MgZrAl<sub>2</sub> in P4/mmm, No. 123 was studied in DFT-r2SCAN, where its unsigned quadrupole coupling constant (QCC) of Zr equals 2.65 MHz, its highest nuclear quadrupole resonance frequency of zirconium equals 0.794 MHz, its main component V<sub>zz</sub> of the EFG tensor at Al equals 2.47 ×10²¹ V/m², its EFG asymmetry parameter η at the Al site equals 0.65, its unsigned quadrupole coupling constant (QCC) of Al equals 8.75 MHz and its highest nuclear quadrupole resonance frequency of aluminum equals 2.46 MHz.
YScNi<sub>2</sub> in Fm-3m, No. 225 was studied in DFT-r2SCAN, where its PDOS(E<sub>F</sub>) of yttrium 4d orbitals per eV per atom of Y equals 0.60, its PDOS(E<sub>F</sub>) of scandium 3d orbitals per eV per atom of Sc equals 0.54 and its PDOS(E<sub>F</sub>) of nickel 3d orbitals per eV per atom of Ni equals 0.46.
Within DFT-r2SCAN, AlSnTaO<sub>6</sub> in P-31c, No. 163 is found to have an energy separation between the two highest valence bands of 0.04 eV.
Within r2SCAN+rVV10, PuTe<sub>2</sub> in P4/nmm, No. 129 is found to have a plasma frequency of 4.11 eV, a root-mean-square Fermi velocity of 3.91 ×10⁵ m/s, a product of electrical resistivity ρ and carrier mean free path λ of 22.8 ×10⁻¹⁶ Ω m², a min. plasma freq. of 0.50 eV, a largest principal value of ω<sub>p</sub> of 5.02 eV and a ρλ along the most favorable axis of 15.5 ×10⁻¹⁶ Ω m².
YMgCu in Cmcm was studied in DFT-r2SCAN, where its Bader volume averaged over Y sites equals 18.4 Å^3, its Bader volume averaged over Mg sites equals 10.6 Å^3 and its Bader volume averaged over Cu sites equals 34.7 Å^3.
Within DFT-r2SCAN, In<sub>2</sub>IrO<sub>6</sub> in Pnnm, No. 58 is found to have a compression modulus of 118 GPa.
Within DFT-r2SCAN, Fe<sub>2</sub>P<sub>3</sub>Se in Pm, No. 6 is found to have a compression modulus of 150 GPa.
ordered Ba<sub>3</sub>Sb<sub>1.5</sub>As<sub>0.5</sub> in P2<sub>1</sub>/c, No. 14 was studied in r2SCAN+rVV10, where its elastic modulus c<sub>11</sub> equals 37.6 GPa, its elastic modulus c<sub>12</sub> equals 23.4 GPa, its elastic modulus c<sub>13</sub> equals 17.1 GPa, its elastic modulus c<sub>22</sub> equals 55.8 GPa, its elastic modulus c<sub>23</sub> equals 18.0 GPa and its elastic modulus c<sub>33</sub> equals 28.4 GPa.
Within DFT-r2SCAN, Ba<sub>3</sub>Rh<sub>2</sub>Au<sub>2</sub> in C2/m, No. 12 is found to have a Bader volume averaged over Ba sites of 28.5 Å^3, a Bader volume averaged over Rh sites of 25.7 Å^3 and a Bader volume averaged over Au sites of 36.6 Å^3.
Zr6RuIr in I4/mmm was studied in DFT-r2SCAN, where its compression modulus equals 125 GPa.
Within r2SCAN+rVV10, RbPaI<sub>2</sub>Br<sub>8</sub> in P-1, No. 2 is found to have a main component V<sub>zz</sub> of the EFG tensor at Rb of 1.98 ×10²¹ V/m², an EFG asymmetry parameter η at the Rb site of 0.37, an unsigned quadrupole coupling constant (QCC) of Rb of 6.39 MHz, a highest nuclear quadrupole resonance frequency of rubidium of 3.27 MHz, a main component V<sub>zz</sub> of the EFG tensor at Pa of 11.2 ×10²¹ V/m² and an EFG asymmetry parameter η at the Pa site of 0.28.
Within DFT-r2SCAN, Sc<sub>2</sub>HfAuN in P4/mmm, No. 123 is found to have a Bader volume averaged over Sc sites of 10.7 Å^3, a Bader volume averaged over Hf sites of 14.8 Å^3, a Bader volume averaged over Au sites of 34.6 Å^3 and a Bader volume averaged over N sites of 12.8 Å^3.